First-principles data

We ran r2SCAN+rVV10 with HSE06 band edges on a Mo(110) coating on polar orthorhombic hafnia-type HfO₂(110) and found that its electron injection barrier is 2.15 eV.
We ran r2SCAN on SrYF₅ (C2/c) and found that its theoretical density is 4.74 g/cc, its E_compound − E_competing phases is 16 meV/atom and its energy of cohesion is 5.86 eV per atom.
When Ba₂ZnN₂(001) (I4/mmm) on top of Cu₂CdGeSe₄(001) (I4̄2m) is calculated with r2SCAN+rVV10 with HSE06 band edges, the valence band lineup (Ba₂ZnN₂ measured from Cu₂CdGeSe₄) is 0.784 eV and the conduction band lineup (Ba₂ZnN₂ measured from Cu₂CdGeSe₄) is 1.14 eV.
When monolayer WSSe (S side down) on W(100) is calculated with r2SCAN+rVV10, the unrelaxed work of adhesion is 1.98 J m⁻², the interlayer distance is 2.23 angstrom, the work function Φ of the contact is 4.21 eV and the ΔE_vac on adding the sheet is -0.376 eV.
When BaCdPF (P4/nmm) is calculated with derived from HSE06 and from an estimate of the branch point (r2SCAN+rVV10), the EBP − E_VBM (shifted) is 0.284 eV.
We ran an estimate of the branch point (r2SCAN) on thortveitite-type Ca₂As₂O₇ and found that its branch-point energy relative to the valence band maximum is 3.20 eV.
We ran r2SCAN+rVV10 on P4/mmm MnIr(110) on P43212 SiO2(001) and found that its d_min (film–substrate) is 1.86 angstrom.
When ScTiSb (P4/nmm) is calculated with r2SCAN, the bulk modulus K is 95 GPa.
We ran r2SCAN+rVV10 on a NbRuSb(110) (F4̄3m)/MnS(100) (Fm3̄m) junction and found that its ideal work of separation is 1.40 J m⁻², its d_min (film–substrate) is 2.52 angstrom and its potential step due to the interface dipole is 0.306 eV.
When Fd-3m Si(111) on Pm-3m RbAu(110) is calculated with r2SCAN+rVV10, the d_min (film–substrate) is 2.40 angstrom.
We ran r2SCAN+rVV10 with HSE06 band edges on Cmcm CrB(010) on P-3m1 Pr2O2S(0001), fit 3 (remark: this method failed a lab check: a barrier's change between two metals on one substrate; 4f levels left out) and found that its electron injection barrier is 1.22 eV and its hole injection barrier is 2.66 eV.
When a Ba₂ZnSb₂(010) (Ibam)/LiC(011) (Immm) junction is calculated with r2SCAN+rVV10, the ideal work of separation is 0.455 J m⁻², the d_min (film–substrate) is 2.93 angstrom and the potential step due to the interface dipole is 0.463 eV.
We ran HSE06 on Ge8Te7Se (R3m) and found that its Nv*K* (electrons, HSE06) is 1.2, its me* (HSE06, lightest direction) is 0.12 m₀, its maximum eigenvalue of the electron effective mass tensor at the HSE06 level is 0.45 m₀, its HSE06 minimum direct CB1–CB2 splitting near the CBM is 0.12 eV, its assured Fermi surface complexity factor for electrons from HSE06 is 1.2 and its assured electron density-of-states effective mass (HSE06) is 0.26 m₀.
When an InNbO₄(110) (P2/c)/Dy₂O₃(110) (Ia3̄) junction is calculated with r2SCAN+rVV10, the ideal work of separation is 2.65 J m⁻², the d_min (film–substrate) is 1.98 angstrom and the potential step due to the interface dipole is 1.76 eV.
When a Mg₃NF₃(100) (Pm3̄m)/LaOF(100) (P4/nmm) junction, coincidence cell 2 is calculated with r2SCAN+rVV10, the ideal work of separation is 0.930 J m⁻², the d_min (film–substrate) is 1.95 angstrom and the potential step due to the interface dipole is 0.658 eV.
When a Hf₃Nb gate electrode on a-Al₂O₃ is calculated with r2SCAN (remark: a learned potential made the glass; this method failed a lab check: effective work function on HfO₂), the effective work function (EWF) is 3.66 eV.
We ran r2SCAN+rVV10 with HSE06 band edges on monolayer LaOCl stacked on monolayer ZrS₃ (remark: this method failed a lab check: barrier for holes) and found that its valence band lineup (ZrS₃ measured from LaOCl) is 1.43 eV.
When a Zn₂SnO₄(001) (Imma) [spinel (100)]/SrTiO₃(100) (Pm3̄m) junction is calculated with r2SCAN+rVV10, the ideal work of separation is 1.41 J m⁻², the d_min (film–substrate) is 1.89 angstrom and the potential step due to the interface dipole is 0.106 eV.
When HfO₂(110) (Fm3̄m) on top of TeO₃(011̄2) (R3̄c) is calculated with r2SCAN+rVV10 with HSE06 band edges, the valence band lineup (HfO₂ measured from TeO₃) is 1.67 eV and the conduction band lineup (HfO₂ measured from TeO₃) is 3.96 eV.
When SnS₂(0001) (P3̄m1) on top of AgAlS₂(110) (I4̄2d) is calculated with r2SCAN+rVV10 with HSE06 band edges, the valence band lineup (SnS₂ measured from AgAlS₂) is -0.656 eV and the conduction band lineup (SnS₂ measured from AgAlS₂) is -1.56 eV.
We ran r2SCAN+rVV10 with HSE06 band edges on Lu₂O₃(110) (Ia3̄) on top of GdAlO₃(100) (Pnma) (remark: 4f levels left out) and found that its valence band lineup (Lu₂O₃ measured from GdAlO₃) is 0.563 eV and its conduction band lineup (Lu₂O₃ measured from GdAlO₃) is -0.557 eV.
When P42/mnm MgSb2O6(100) on P4/nmm LaOF(001) is calculated with r2SCAN+rVV10, the ideal work of separation is 1.70 J m⁻², the d_min (film–substrate) is 1.99 angstrom and the potential step due to the interface dipole is 1.53 eV.
We ran r2SCAN+rVV10 with HSE06 band edges on Ba₂CaWO₆(001) (I4/m) on top of Ge(110) (Fd3̄m), coincidence cell 4 and found that its valence band lineup (Ba₂CaWO₆ measured from Ge) is -3.41 eV and its conduction band lineup (Ba₂CaWO₆ measured from Ge) is 0.167 eV.
When a TiN(001) coating on NaTaO₃(120) is calculated with r2SCAN+rVV10 (remark: this method failed a lab check: a work of adhesion's change between two substrates), the ideal work of separation is 0.670 J m⁻², the adhesion energy Wad (capped at twice the metal's surface energy) is 0.668 J m⁻² and the contact angle θ is 129 deg.
When R-3c AlF3(10-11) on P63/mmc MoSe2(0001) is calculated with r2SCAN+rVV10, the ideal work of separation is 0.163 J m⁻², the d_min (film–substrate) is 3.05 angstrom and the potential step due to the interface dipole is 0.212 eV.
When BaSe₃(100) (P4̄2₁m) on top of Ag₂BaS₂(0001) (P3̄m1) is calculated with r2SCAN+rVV10 with HSE06 band edges, the valence band lineup (BaSe₃ measured from Ag₂BaS₂) is -0.335 eV and the conduction band lineup (BaSe₃ measured from Ag₂BaS₂) is -0.465 eV.
When CaMg₂As₂(0001) (P3̄m1) on top of ZrO₂(100) (Pca2₁) is calculated with r2SCAN+rVV10 with HSE06 band edges, the valence band lineup (CaMg₂As₂ measured from ZrO₂) is 4.37 eV and the conduction band lineup (CaMg₂As₂ measured from ZrO₂) is 0.713 eV.
When an YGa₂(112̄0) (P6/mmm)/TiN(100) (Fm3̄m) junction, coincidence cell 2 is calculated with r2SCAN+rVV10, the ideal work of separation is 1.43 J m⁻², the d_min (film–substrate) is 2.48 angstrom and the work function of YGa₂ minus that of TiN is 1.62 eV.
When a Ba₃SiO₅(110) (I4/mcm)/ZnO(112̄0) (P6₃mc) junction is calculated with r2SCAN+rVV10, the ideal work of separation is 1.57 J m⁻², the d_min (film–substrate) is 1.91 angstrom and the potential step due to the interface dipole is -2.08 eV.
We ran r2SCAN+rVV10 on a Mg(101̄0) (P6₃/mmc)/Ni₃Sn₄(100) (C2/m) junction and found that its d_min (film–substrate) is 2.49 angstrom.
We ran r2SCAN+rVV10 on a RbHoO₂(101̄1) (R3̄m)/BaTiO₃(110) (P4mm) junction and found that its ideal work of separation is 1.13 J m⁻², its d_min (film–substrate) is 1.87 angstrom and its potential step due to the interface dipole is -3.45 eV.
We ran a dielectric-dependent hybrid + spin-orbit coupling on the β-Ga₁.₅Al₀.₅O₃/β-Ga₀.₇₅Al₁.₂₅O₃ interface, strained to β-AlGaO₃ (010) and found that its conduction band lineup (β-Ga0.75Al1.25O3 measured from β-Ga1.5Al0.5O3) is 0.858 eV, its theoretical energy gap of β-Ga1.5Al0.5O3 is 5.67 eV and its theoretical energy gap of β-Ga0.75Al1.25O3 is 6.67 eV.